Crystal & Symmetry & Case & Functional & Remark & Result \\
\hline
CGe4Si5 & Imm2 & +1.5% (001) biaxial strain, out-of-plane dimension fixed & GGA-PBEsol & without LO-TO splitting & maximum zone-center phonon frequency (no LO-TO splitting) 709 cm⁻¹ \\
lead metastannate & P4mm & - & r²SCAN & doubtful: it includes the strain energy of another functional's geometry & heat of formation -1.6 eV/atom \\